Computed values

PBEsol+D3 gives the (11-20) face of rhombohedral Br1 K1 O3 (space group R3m, no. 160) (film 11.8 angstroms in thickness) an electron affinity of 2.41 eV.